DFT results

C13H11N3O2S [P-1]; r2SCAN+rVV10; field gradient Vzz (S): 8.21 ×10²¹ V/m²; field gradient's asymmetry (S): 0.09; quadrupole coupling size (S): 13.8 MHz; highest NQR line (S): 6.90 MHz
BaRhSn [P4/nmm, no. 129]; r²SCAN; unscreened plasma energy of free electrons: 3.17 eV; least unscreened plasma energy over polarisations: 2.70 eV; lowest plasmon: 10.74 eV; plasmonic quality −ε1/ε2 at 633 nm: 0.31; sunlight absorbed by an opaque piece: 51 %; daylight through a 10 nm film: 38 %
NaLi2Cu2O4 [C2/m, no. 12]; r2SCAN shifted to the HSE06 gap; refractive index at 589 nm (at 47° from c): 1.82; refractive index at 589 nm (at 38° from a): 3.48; refractive index at 589 nm (at 33° from b): 4.24
lutetium digermanate (Lu2Ge2O7) [P4_12_12, no. 92]; r2SCAN shifted to the HSE06 gap; onset of direct absorption at 1 per μm: 5.70 eV; theoretical onset above band gap: 0.05 eV; onset of direct absorption at 10 per μm: 6.63 eV; direct absorption at 589 nm: 0.00 per μm; efficiency of an ideal solar cell 0.5 μm thick by direct absorption: 0.0 %
Sc12MgFe6 [Im-3]; r²SCAN; mean Bader basin volume (Sc): 15.6 Å³; mean Bader basin volume (Mg): 36.4 Å³; mean Bader basin volume (Fe): 26.5 Å³
C15H14BrNO2 [P-1, no. 2]; r2SCAN+rVV10; field gradient Vzz (N): -7.24 ×10²¹ V/m²; field gradient's asymmetry (N): 0.43; quadrupole coupling size (N): 3.58 MHz; highest NQR line (N): 3.07 MHz; field gradient Vzz (Br): 73.0 ×10²¹ V/m²; field gradient's asymmetry (Br): 0.11
Ti3SnB [P6_3/mmc, no. 194]; r²SCAN; unscreened plasma energy of free electrons: 2.65 eV; least unscreened plasma energy over polarisations: 2.25 eV; lowest plasmon: 17.61 eV; sunlight absorbed by an opaque piece: 48 %; daylight through a 10 nm film: 32 %; width of hyperbolic range: 0.00 eV
AgAu8Ga2 [C2/m, no. 12]; r²SCAN; electrons per atom (filled shells, Ga 4p): 2.4; band centre from the Fermi level (filled shells, Ga 4p): -4.43 eV
Rb2TlNi2F7 [I4/mmm, no. 139]; r2SCAN+U; hole mass (in the ab plane): 1.3 m_e
Ca2MnVO6 [P2_1/m, no. 11]; r2SCAN+U; largest spin moment within a sphere: 3.23 μB; best other order less best altermagnet: -7.0 meV per magnetic atom
La8Sn3Te4S [R-3m], 119Sn Mössbauer spectrum; r2SCAN+rVV10; isomer shift against CaSnO3 or SnO2 (Sn): 1.98 mm/s; quadrupole splitting (Sn): -0.11 mm/s; field gradient Vzz (Sn): 1.32 ×10²¹ V/m²; field gradient's asymmetry (Sn): 0.18
Ni2MnSi [P4/mmm, no. 123]; r²SCAN; nearest neighbours (Ni–Mn): 2.49 Å; nearest neighbours (Ni–Si): 2.49 Å